First-principles data

1. MgCdGe2P4 (R3m), 1 + 1 superlattice: PET-MAD-S 1.6 (machine-learned potential) volume 22.9 Å³ per atom
2. Ce2Se2BrCl (P-4m2), 1 + 1 superlattice: GGA-PBEsol volume 24.2 Å³ per atom